DFT results

| Formula | Symmetry | Functional | Remark | net spin moment [μB per atom] |
|---|---|---|---|---|
| tetragonal LaCo$_{2}$B$_{2}$ | I4/mmm, No. 139 | r²SCAN | - | 0.00 |
| monoclinic Mg$_{2}$ReN$_{3}$ | C2/m, No. 12 | r²SCAN | the magnetic order is undecided | 0.00 |
| cubic Hf$_{4}$Co$_{7}$Sn$_{4}$ | P$\bar{4}$3m, No. 215 | r²SCAN | - | 0.43 |
| Ti3SnO8 | Cmmm | r²SCAN+U | - | 0.00 |